First-principles data

Crystal  Space group  System  Functional  Typical distance from Zr to the nearest Zr [Å]  Typical distance from Zr to the nearest Al [Å]  Typical distance from Zr to the nearest Ru [Å]  Typical distance from Al to the nearest Al [Å]  Typical distance from Al to the nearest Ru [Å]  Typical distance from Ru to the nearest Ru [Å]
cubic AlRu  Pm-3m  Zr randomly substituted for Al, Al-site fraction 12%, overall site fraction 6.1/100  DFT-PBEsol  3.88  2.98  2.63  2.96  2.57  2.93